crystal	space group	case	method	remark	result
Sr6PdNi	P-31c	Pt substituting for Pd, 1 in 4	r2SCAN	doubtful	total spin moment per cell 0.000 μ_B
KNa2LaCl6	R3	neutral La-on-Na antisite (site 2 of 2), 30-atom cell	HSE06	doubtful	total spin moment per cell 2 μ_B; maximum atom-resolved spin moment 0.477 μ_B